We ran LDA on cubic Hf3WC4 in Pm-3m and found that its density of states N(E) averaged over approximately E_F ± 0.2 eV is 0.292 states/eV per atom.
We ran MACE-MPA-0 (machine-learned potential) on tetragonal Zr2ZnAl in P4/mmm and found that its lowest zone-center optical phonon frequency (negative if imaginary) is 113.2 cm^-1.
We ran MACE-MPA-0 (machine-learned potential) on orthorhombic BiSbIn2O6 in Pmn21 and found that its formation energy from the elements is -1.52 eV atom⁻¹.
We ran HSEsol on TaNb2Au6Ga3 in Cmmm and found that its V/N is 16.5 Å³/atom.
We ran PBEsol+SOC on trigonal Mn2NiPt9 in P-3m1 and found that its magnetization M is 0.76 μ_B/atom.
When triclinic In5SnSb3Te in P1 (-1.2% uniaxial strain along [010]) is calculated with r2SCAN, the maximum first-shell Sb–neighbour separation r_max is 2.849 Å and the mean transverse normal strain is 0.345 %.
When tetragonal Zr2TiZn in P4/mmm is calculated with HSE06, the calculated E_g is 0.00 eV.
We ran r2SCAN+SOC on tetragonal ordered Mg1.5Zn0.5In in P4/mmm and found that its density of states N(E) averaged over approximately E_F ± 0.2 eV is 0.377 states/eV per atom.
When monoclinic BaNb2O6 in C2/m is calculated with mTASK, the effective mass of electrons is 1.09 mₑ.
When orthorhombic Ti2ZnN in Cmcm is calculated with HISS, the density of states N(E) averaged over approximately E_F ± 0.4 eV is 0.358 states/eV per atom.
When VMnAl2 in F-43m is calculated with HSE06 (remark: without LO-TO splitting), the maximum zone-center phonon frequency (no LO-TO splitting) is 434 cm^-1.
We ran r2SCAN on W7Ir in C2/m and found that its resistivity ρ at 300 K is 30.9 μΩ·cm.
We ran MACE-MPA-0 (machine-learned potential) on tetragonal HfNb2N in P4/nmm and found that its formation energy from the elements is -0.85 eV atom⁻¹.
We ran PBEsol on orthorhombic NbSi in Pnma and found that its lowest zone-center optical phonon frequency (negative if imaginary) is 132.5 cm^-1.
We ran PBEsol on monoclinic CsNa2TlCl4 in P2/m and found that its formation energy from the elements is -1.64 eV atom⁻¹.
When rhombohedral GeSi6C in R3m (at 5 GPa) is calculated with HSE06, the V/N is 17.3 Å³/atom.
We ran HSE06 on cubic Mn3ZnC in Pm-3m and found that its lowest zone-center optical phonon frequency (negative if imaginary) is 141.3 cm^-1.
When monoclinic Ni4CuAgAl6 in C2/m is calculated with PBEsol, the formation energy from the elements is -0.47 eV atom⁻¹.
When tetragonal YPdZnSi2 in I-4m2 is calculated with PBEsol, the incompressibility is 128 GPa.
When Al4PSb3 in I-42m is calculated with PBEsol, the lowest zone-center optical phonon frequency (negative if imaginary) is 70.23 cm^-1.
When triclinic BiSb3Si2O10 in P1 is calculated with HSE06, the calculated E_g is 3.75 eV.
We ran r2SCAN on hexagonal Sr3ZnGa3Si2 in P-62m and found that its formation energy from the elements is -0.36 eV atom⁻¹.
We ran r2SCAN+rVV10 on Cr2RhAu5 in I4/mmm and found that its V/N is 16.1 Å³/atom.
We ran HSE06 on monoclinic K2Tl3InI6 in C2 and found that its formation energy from the elements is -1.06 eV atom⁻¹.
We ran vdW-DF2 on Pd6CuAu2Zn3 in Cmmm (at 20 GPa) and found that its density of states N(E) averaged over approximately E_F ± 0.4 eV is 0.264 states/eV per atom.
When orthorhombic HfTaNi4Si4 in Cmmm (at 20 GPa) is calculated with r2SCAN, the lattice parameter a is 4.989 Å, the lattice parameter b is 9.606 Å, the lattice parameter c is 4.985 Å, the density is 9.823 g/cm^3, the mean nearest-neighbour (NN) spacing is 2.293 Å and the shortest bond length from Ta to its first coordination sphere is 2.730 Å.
We ran PET-OMat-S (machine-learned potential) on rhombohedral BaSrPdZn in R3m and found that its V/N is 36.5 Å³/atom.
We ran r2SCAN on rhombohedral ordered Cd0.6Mg0.4Se in R3m (+2.4% shear strain between [1-100] and [11-20]) and found that its calculated minimum direct energy gap is 1.469 eV.
We ran PBEsol on tetragonal MgVGe in P4/nmm and found that its ρλ figure of merit for basal-plane transport is 13.45 10⁻¹⁶ Ω m², its (ρλ)_c is 110.5 10⁻¹⁶ Ω m², its Voigt-Reuss-Hill Poisson ratio ν_VRH is 0.271, its longitudinal wave speed c_L in a polycrystal is 5.769 km s⁻¹, its polycrystalline transverse sound velocity is 3.236 km s⁻¹ and its θ_D from elastic constants is 422.1 K.
We ran PBEsol on rhombohedral Sb2ScAlO6 in R3m (+2.25% shear strain between [1-100] and [0001]) and found that its lowest zone-center optical phonon frequency (negative if imaginary) is 42.94 cm^-1, its average ε_∞ is 5.111 and its orientationally averaged refractive index in the long-wavelength limit is 2.261.
When cubic FePdRhGe in F-43m is calculated with HSE06, the calculated E_g is 0.00 eV.
When A15 V3Sn in Pm-3n (-1% uniaxial strain along [110]) is calculated with r2SCAN, the density of states N(E) averaged over approximately E_F ± 0.2 eV is 1.412 states/eV per atom, the energy difference ΔE with respect to the unstrained lattice is 0.426 meV/atom and the uniaxial tensile stress (negative in compression) is -0.592 GPa.